formula; symmetry; method; real part of the refractive index at 589 nm with the electric field perpendicular to c; refractive index nc at 589 nm
Ca2BiSbO6; R-3; r2SCAN shifted to the HSE06 gap + SOC; 2.24; 2.13